DFT results

[r²SCAN+rVV10] Br adsorbed on clean InP(110), coverage 5.4 nm⁻², 1.47 nm² surface cell (remark: a rebuilt layer, which a real surface needn't reach; from a provisional projection): average ICOHP of uncleaved indium–phosphorus back bonds before the surface is modified (raised surface In with 2 added Br attached) = -5.07 eV, average ICOHP of the intact In–P back bonds after modification for a lifted surface In atom bonded to 2 added Br = -3.33 eV